Computed values

[OFR2] ScPt5As (P4/mmm, No. 123), using the YPt5As cell parameters: DOS near E_F (about ±0.2 eV) = 0.239 states/eV per atom